Calculated properties

| Formula | Space group | Method | Result |
|---|---|---|---|
| Sr2YPt9 | R-3m | r2SCAN | mean Sr Bader volume 16.2 Å3; mean Y Bader volume 15.6 Å3; mean Pt Bader volume 19.9 Å3 |
| AuSbTeO6 | P-31c | r2SCAN | mean Au Bader volume 21.9 Å3; mean Sb Bader volume 9.5 Å3; mean Te Bader volume 9.1 Å3; mean O Bader volume 14.2 Å3 |
| Zn3Ga2Al2 | P-1 | r2SCAN | mean Zn Bader volume 17.4 Å3; mean Ga Bader volume 19.7 Å3; mean Al Bader volume 13.4 Å3 |
| Zn4Ga4Al | I4/mmm | r2SCAN | mean Zn Bader volume 14.9 Å3; mean Ga Bader volume 17.5 Å3; mean Al Bader volume 13.3 Å3 |
| C8H12B2N4O5 | P21212 | r²SCAN+rVV10 | mean C Bader volume 9.4 Å3; mean H Bader volume 3.6 Å3; mean B Bader volume 1.9 Å3; mean O Bader volume 18.3 Å3; mean N Bader volume 15.0 Å3 |
| Hf6SiBi2 | P-62m | r2SCAN | mean Hf Bader volume 18.1 Å3; mean Si Bader volume 22.6 Å3; mean Bi Bader volume 31.7 Å3 |
| SrCaInN | Cmcm | r2SCAN | mean Sr Bader volume 21.0 Å3; mean Ca Bader volume 14.7 Å3; mean In Bader volume 40.0 Å3; mean N Bader volume 21.9 Å3 |
| CaCo2(PO4)2 | P-1 | r²SCAN+U | mean Ca Bader volume 12.1 Å3; mean Co Bader volume 11.3 Å3; mean P Bader volume 2.8 Å3; mean O Bader volume 15.6 Å3 |
| KPaPd2Sb2 | P-3m1 | r²SCAN+rVV10 | mean K Bader volume 22.1 Å3; mean Pa Bader volume 21.1 Å3; mean Pd Bader volume 23.8 Å3; mean Sb Bader volume 32.9 Å3 |
| TiV2Si6 | C222 | r2SCAN | mean Ti Bader volume 9.2 Å3; mean V Bader volume 9.9 Å3; mean Si Bader volume 14.6 Å3 |
| C8H10Li4O13 | C2221 | r²SCAN+rVV10 | mean Li Bader volume 3.2 Å3; mean H Bader volume 3.5 Å3; mean C Bader volume 5.4 Å3; mean O Bader volume 16.9 Å3 |
| K2AgAsBr6 | R-3 | r²SCAN+rVV10 | mean K Bader volume 23.3 Å3; mean Ag Bader volume 19.0 Å3; mean As Bader volume 15.9 Å3; mean Br Bader volume 36.7 Å3 |
| YMoFe11 | Imm2 | r2SCAN | mean Y Bader volume 14.2 Å3; mean Mo Bader volume 15.9 Å3; mean Fe Bader volume 13.1 Å3 |
| Sr8BiSb3I4 | R-3m | r²SCAN+rVV10 | mean Sr Bader volume 22.0 Å3; mean Bi Bader volume 59.2 Å3; mean Sb Bader volume 57.7 Å3; mean I Bader volume 56.0 Å3 |
| EuBS3O12 | C2/c | r2SCAN | mean Eu Bader volume 15.0 Å3; mean B Bader volume 1.1 Å3; mean S Bader volume 3.4 Å3; mean O Bader volume 15.1 Å3 |
| PdTiF6 | R-3 | r2SCAN | mean Pd Bader volume 14.7 Å3; mean Ti Bader volume 6.5 Å3; mean F Bader volume 14.5 Å3 |